Calculated properties

C12H18Dy2N2NiO20 (P-1) by r2SCAN+U+rVV10 -> m*h,∥c 3.7 m_0
C13H18O3 (P21) by r2SCAN+rVV10 -> splitting of the top two valence bands 0.00 eV
Hf2Fe3Ge (R-3m) by r²SCAN -> average QTAIM atomic volume of Hf 14.3 Å3, average QTAIM atomic volume of Fe 14.1 Å3, average QTAIM atomic volume of Ge 16.9 Å3
K3ZnIn3Br8 (R-3m) by r2SCAN+rVV10 -> hull distance 90 meV per atom, E_coh 2.83 eV atom⁻¹, mass per unit volume 3.58 g/cm³
Y3ScC2Se2 (P3m1) by r²SCAN -> formation energy -1.37 eV atom⁻¹
C13H19NO2 (P-1) by r2SCAN+rVV10 shifted to the HSE06 gap -> refractive index n at 45° from [100] (λ = 589 nm) 1.62, refractive index n at 31° from [010] (λ = 589 nm) 1.66, principal index of refraction at λ = 589 nm with vibration direction 38° from c 1.83
In2Ga (I4/mcm) by r²SCAN -> Vzz(In) 1.37 ×10²¹ V/m², indium electric field gradient (EFG) asymmetry parameter 0.08, absolute value of the nuclear quadrupole coupling constant of indium 25.6 MHz, highest nuclear quadrupole resonance frequency of indium 4.27 MHz, Vzz(Ga) -0.45 ×10²¹ V/m², gallium electric field gradient (EFG) asymmetry parameter 0.00
Na2PdBr5 (Cmcm) by r2SCAN+rVV10 -> abs. cross section per particle volume (small sphere in water, 400–700 nm) 19 μm²/μm³, abs. cross section per particle volume (small sphere in water, 700–1350 nm) 17 μm²/μm³